compound  space group  system  theory  remark  calculated band gap [eV]
Rb2TeO2F4  I4/m  (101) surface, 15.3 Å film  HSE  -  5.42
SrAgTeF  P4/nmm, #129  -  OFR2  -  1.53
LaCr2Si2C  P4/mmm  -  GGA-PBEsol  -  0.00
Mg2HgZnSe3S  Cm, #8  -  HSEsol  -  2.20
V5W4Cr  P4/mmm  (110) surface, 6.4 Å film  HSE  -  0.00
MgMoF6  C2/m  -  GW (G0W0@r2SCAN)  -  3.88
Cs3K2NaP3H3  R3, #146  -  GGA-PBEsol  -  1.00
Sc2RuZn2(1 0 1) surface  I4/mmm, #139  9.4 Å film  HSE12s  -  0.00
Ag2Cu(1 1 0) surface  P4/nmm, #129  8.0 Å film  HSE  -  0.00
Zn2ZrGe2(1 0 0) surface  Cmcm, #63  7.6 Å film  r²SCAN  -  0.00
V4InC2Sb(11-20) surface  P-6m2, #187  6.1 Å film  HSE  -  0.00
ScCuOS(1 0 1) surface  P4/nmm, #129  9.9 Å film  HSE  doubtful: the cells may differ in a second way, such as a distortion that only some of them made, so their differences needn't come from the stated change  2.23